DFT results

Calculations on the (110) surface of Ti3GaC (C2/m) (film 5.9 angstroms in thickness) with GGA-PBEsol yield a density of states within about 0.2 eV of the Fermi level of 0.776 states/eV per atom.
Calculations on a sheet of Lu2PbCl2 (R-3m) (3 layers) with DFT-LDA yield a density of states within about 0.2 eV of the Fermi level of 0.209 states/eV per atom.